First-principles data

With r2SCAN, we obtain for eta-Ta2N3 a magnetic moment per atom of 0.00 μ_B/atom. Calculations on Y2IrTe in No. 166 with r2SCAN+rVV10 yield a magnetic moment per atom of 0.00 μ_B/atom. With r2SCAN, we obtain for SmPdSb2 in P4/nmm (remark: 4f moments left out) a magnetic moment per atom of 0.00 μ_B/atom. With r2SCAN+rVV10, we obtain for Mn2NbS6 in No. 12 (remark: the magnetic order is undecided) a magnetic moment per atom of 0.00 μ_B/atom. With r2SCAN+U, we obtain for denningite-type CuMnTe4O10 (remark: the magnetic order is undecided) a magnetic moment per atom of 0.00 μ_B/atom. Calculations on cobalt cyanamide in No. 194 with r2SCAN+U yield a magnetic moment per atom of 0.00 μ_B/atom. Calculations on Ba3Sc2O6 in No. 139 with r2SCAN+rVV10 yield a magnetic moment per atom of 0.00 μ_B/atom. Calculations on Tm3Ir2Si3 in No. 63 with r2SCAN (remark: 4f moments left out) yield a magnetic moment per atom of 0.00 μ_B/atom. With r2SCAN+rVV10, we obtain for Ta2Pt3S8 in Pbam a magnetic moment per atom of 0.00 μ_B/atom. With r2SCAN, we obtain for Pt3Zr(SO4)4 in No. 1 a magnetic moment per atom of 0.00 μ_B/atom. Calculations on Ag7CoSb8S8 in P1 with r2SCAN+rVV10 yield a magnetic moment per atom of 0.00 μ_B/atom. With HSE06+D3, we obtain for YW7S16 in No. 160 (remark: the magnetic order is undecided) a magnetic moment per atom of 0.00 μ_B/atom. With r2SCAN+rVV10, we obtain for BiCuP2Te6 in R-3 a magnetic moment per atom of 0.00 μ_B/atom. Calculations on Ca7Mg4NiO12 in No. 156 with PBE0 (remark: the magnetic order is undecided) yield a magnetic moment per atom of 0.08 μ_B/atom. With r2SCAN+rVV10, we obtain for Cs4InI5 in No. 166 a magnetic moment per atom of 0.00 μ_B/atom. Calculations on K2SiAs2 in No. 72 with r2SCAN+rVV10 yield a magnetic moment per atom of 0.00 μ_B/atom. In the lab, Hf6Co23 (Fm-3m) shows a saturation moment per atom of 0.523 μB (Th6Mn23 type). Calculations on Th6Mn23-type Hf6Co23 with r2SCAN+rVV10 yield a magnetic moment per atom of 1.14 μ_B/atom. With HSE06, we obtain for ZnIn2SnSb4 in I-42m a magnetic moment per atom of 0.00 μ_B/atom. When MnIrSb (F-43m) is measured, the saturation moment per atom is 1.27 μB (C1_b half-Heusler). Calculations on half-Heusler MnIrSb in No. 216 with r2SCAN (remark: the magnetic order is undecided) yield a magnetic moment per atom of 1.15 μ_B/atom. Calculations on α-bismuth trioxide with HSE06+D3 yield a magnetic moment per atom of 0.00 μ_B/atom. With HSE06, we obtain for CuMgInTe3 in No. 8 a magnetic moment per atom of 0.00 μ_B/atom. Calculations on Ba4Sn11NbO16 in No. 6 with r2SCAN yield a magnetic moment per atom of 0.00 μ_B/atom. With r2SCAN, we obtain for Co4Al5Si in No. 156 (remark: the magnetic order is undecided) a magnetic moment per atom of 0.11 μ_B/atom. With r2SCAN, we obtain for NaPbBi2 in No. 35 a magnetic moment per atom of 0.00 μ_B/atom.